Calculated properties

r2SCAN+rVV10 run on Li6Mg5Ni14Cu4Bi16 (R-3m) finished: calculated density = 8.76 g/cc, cohesive energy = 3.33 eV per atom, density of states at the Fermi energy = 0.381 per eV per atom
r2SCAN+rVV10 run on Zr2Be17 intermetallic (R-3m) finished: calculated density = 3.13 g/cc, ΔE vs. competing phases = -27 meV per atom, cohesive energy = 4.36 eV per atom, density of states at the Fermi energy = 0.16 per eV per atom [measured: density 3.1 g/cm³]